Simulation summary

crystal  space group  functional  G [GPa]  tensile modulus [GPa]  negative ratio of transverse to axial strain  D_calc [g/cm^3]  bulk modulus B [GPa]  universal anisotropy factor AU
SnPdY  P6̄2m  r2SCAN meta-GGA  48.9  127  0.29  8.00  102  0.29